Calculated properties

r²SCAN predicts that the (211) surface plane of Ba3Bi4O12 in No. 229 has a surface energy γ of 0.8 J/m².
PBEsol gives the (110) surface plane of CrNi27Si26 in No. 221 a surface energy γ of 0.9 J/m².
r²SCAN predicts that the (112) surface plane of AgZnInS3 in No. 8 has a surface energy γ of 0.5 J/m².
r²SCAN+rVV10 predicts that the (0001) surface of BiCo2O6 in P-31m has a surface energy γ of 0.9 J/m².
r²SCAN predicts that the (10-1) surface plane of Be8Cd8Sn16AsP31 in No. 1 has a surface energy γ of 0.8 J/m².
r²SCAN predicts that the (112) surface plane of AgPN2 in No. 122 has a surface energy γ of 1.7 J/m².
r²SCAN predicts that the (001) surface of Ruddlesden-Popper Ba2SnO4 in I4/mmm has a surface energy γ of 0.6 J/m².
r²SCAN+rVV10 gives the (010) surface plane of Ag8Hg16In7ZrSe32 in No. 1 a surface energy γ of 0.3 J/m².
r²SCAN gives the (100) surface of Ga2TeSe4 in I4/m a surface energy γ of 0.2 J/m².
r²SCAN predicts that the (11-21) surface plane of Zr5TiN6 in No. 193 has a surface energy γ of 2.2 J/m².
r²SCAN predicts that the (40-1) surface plane of La2Pd4Al3 in No. 12 (remark: perhaps lowered by a distortion) has a surface energy γ of 0.9 J/m².
r²SCAN predicts that the (11-21) surface plane of VGe2 in No. 180 has a surface energy γ of 1.2 J/m².
r²SCAN gives the (211) surface plane of NbV3C2 in No. 74 a surface energy γ of 2.7 J/m².
r²SCAN gives the (11-1) surface plane of Ba8Bi4O17 in No. 8 (remark: perhaps lowered by a distortion) a surface energy γ of 0.7 J/m².
r²SCAN predicts that the (201) surface of TmMnGe in Pnma has a surface energy γ of 1.5 J/m².
r²SCAN+rVV10 gives the (001) surface plane of Cs5P2I in No. 140 (remark: may be polar) a surface energy γ of 0.2 J/m².
r²SCAN gives the (102) surface of Mg2CdZnO4 in I-42m a surface energy γ of 1.2 J/m².
r²SCAN predicts that the (20-1) surface plane of W3Al2Si4 in No. 5 has a surface energy γ of 2.2 J/m².
r²SCAN+U gives the (011) surface plane of monoclinic FeAsO4 a surface energy γ of 0.7 J/m².
r²SCAN gives the (20-23) surface plane of Sc2InN in No. 194 a surface energy γ of 1.4 J/m².
r²SCAN predicts that the (0001) surface plane of RbIn in No. 166 has a surface energy γ of 0.0 J/m².
r²SCAN+rVV10 gives the (001) surface of Sn3SbSe6 in P21/m a surface energy γ of 0.2 J/m².
r²SCAN+rVV10 gives the (001) surface plane of KFeP in No. 129 a surface energy γ of 0.2 J/m².
r²SCAN predicts that the (101) surface of Ni3Pt2 in P-1 has a surface energy γ of 1.8 J/m².